{"compound": "monoclinic NbLiTeO5", "space_group": "P21, #4", "method": "r²SCAN", "total magnetic moment per atom [μB per atom]": 0.00}
{"compound": "hexagonal lanthanum rhenium hydride LaReH9", "space_group": "P-6m2, #187", "method": "r²SCAN", "total magnetic moment per atom [μB per atom]": 0.07}